First-principles data

We ran DFT (r2SCAN) on Ag₂AsCuO₄ (P1) and found that its net moment is 0.0 μB per atom.
When La6WO12 (R-3) is calculated with r2SCAN+rVV10, the net moment is 0.0 μB per atom.
We ran DFT (r2SCAN) on LaBN2 (R-3c) and found that its net moment is 0.0 μB per atom.
When Al₃Pt₅ (Pbam) is calculated with DFT (r2SCAN), the net moment is 0.0 μB per atom.
When CdGa₂GeN₄ (I4̄2m) is calculated with DFT (r2SCAN), the net moment is 0.0 μB per atom.
We ran hybrid DFT (HSE06) on Be₂GeP₄Si (I4̄) and found that its net moment is 0.0 μB per atom.
We ran HSE06+D3 on Cu₂GeHgS₃Te (Cm) and found that its net moment is 0.0 μB per atom.
We ran DFT (PBEsol) on CdHg₄Se₅ (I4̄m2) and found that its net moment is 0.0 μB per atom.
When O₆Sc₃Y (P2₁/m) is calculated with hybrid DFT (HSE06), the net moment is 0.0 μB per atom.
When AgBi₂KO₄ (C2) is calculated with r2SCAN+rVV10, the net moment is 0.0 μB per atom.
We ran r2SCAN+rVV10 on AuIn₂PSe₂ (I4̄m2) and found that its net moment is 0.0 μB per atom.
When PbTe₂ (I4/mcm) is calculated with r2SCAN+rVV10, the net moment is 0.0 μB per atom.